Computed values

According to B2GP-PLYP-D3(BJ)//ωB97X-D3(BJ), the reaction YCl2(NCO)(g) + e⁻ → YCl2⁻(g) + NCO(g) (remark: not checked against measurements) has a minimum energy thermochemically required for the reaction at 0 K of 3.86 eV.

According to r2SCAN+rVV10//PBE0-D3(BJ), the gas-phase reaction Al(Me-amd)I2 → Al(CH3)I2 + CH3NCNCH3 (Me-amd: N,N'-dimethylacetamidinate) (remark: not checked against measurements) has a heat of reaction, ΔH, at 298 K of 280.0 kJ mol⁻¹.

At the r2SCAN on HSE06 geometries level, O_i-Si_N in beta-Si3N4 (charge 0, spin 1/2, on the N site with 3 Si at a mean 1.74 Å, about C1 symmetry, nucleus: Si with 4 N at 1.72 to 1.82 Å, 3.0 Å from the atom with the most spin) (remark: this charge is never the stable one) shows a spin density integrated over the atom's Voronoi cell of 0.008 electrons.

At the r2SCAN-D4//ωB97X-D3(BJ) level, the appearance of Cl⁺ from gaseous BCl2 under electron impact (co-products: BCl + 2 e⁻) (remark: not checked against measurements) shows a minimum energy thermochemically required for the reaction at 0 K of 16.93 eV.